{"compound": "ZB GaAs", "system": "Te_{As}–B_{Ga} complex, defect charge +1, point group C3v", "method": "HSE06 at r2SCAN's lattice", "mean distance from B to 3 As neighbours (for the defect's B, 64-site cell, one k-point) [Å]": 2.142}